{"formula": "Sr3ZrO5", "sg": "Pnma", "xc": "DFT-r2SCAN", "E_f [eV/atom]": -3.27}
{"formula": "AgAlO2", "sg": "I-42d, #122", "xc": "DFT-r2SCAN", "mass per unit volume [g/cm3]": 5.48, "signed distance to the hull of all other phases (positive above) [meV/atom]": 84, "E_coh [eV/atom]": 5.13}
{"formula": "CaCu2O3", "sg": "Pmmn, #59", "xc": "DFT-r2SCAN", "net magnetic moment μ [μB per atom]": 0.00}
{"formula": "MgNi3CoO6", "sg": "C2, #5", "xc": "r2SCAN+U", "mass per unit volume [g/cm3]": 5.56}